DFT results

Rh2NiAl (Fm-3m) by DFT-r2SCAN → formation energy -0.6 eV/atom
Mg₄NiB₁₅ (Cm), middle pair by r2SCAN+rVV10 (remark: doubtful) → interaction energy of the pair (negative for attraction) -0.295 eV
Ni5GaSe2 (I4/mmm) by HISS → density of states within about 0.2 eV of the Fermi level 0.307 states/eV per atom
Hf₂Fe₃Pt (P6₃/mmc), Au_Fe, 1 in 18 by PBEsol+DMFT → largest lasting moment of a d shell in the paramagnet 0.942 μB, largest instantaneous moment of a d shell 2.010 μB
Bi₂Sb₄S₃Te₆ (Cm) by HSE06+D3 → volume 31 Å³/atom
(10-10) BaRh₂Sb surface (R-3m), 5.2 Å film by r2SCAN+rVV10 → density of states within about 0.2 eV of the Fermi level 0.784 states/eV per atom
RbLiPbCl6 (P312), (11-20) surface, 6.6 Å film by DFT-r2SCAN → electron affinity 5.8 eV
Sr₈SnPbO₁₂ (R-3) by optPBE-vdW → electron effective mass 0.47 m_e